Compound & System & Method & Remark & Segregation-induced change in GB specific resistance [fΩ m²] & Areal resistance [fΩ m²] & Mean electron reflection probability [%] & Specific Landauer conductance (per unit area) [×10¹⁵ S/m²] \\
\hline
Ag at the (210)[001] Σ5 STGB of bcc W & substituted for W, areal solute concentration 1.11 atoms/nm² & LAK + Landauer transport & the same calculation in r2SCAN missed its lab check on pure metals' clean boundaries; may not be converged & 0.17 & 1.77 & 56.9 & 0.3221 \\
W at the grain boundary of a Σ7 (321)[1̄11] symmetric tilt bicrystal of fcc Ir & substituted for Ir, areal solute concentration 3.62 atoms/nm² & PBEsol + Landauer transport & the same calculation in r2SCAN missed its lab check on pure metals' clean boundaries; the solute hardly binds there; the solute's site lies off the boundary plane; may not be converged & 0.197 & 0.920 & 65.0 & 0.7061 \\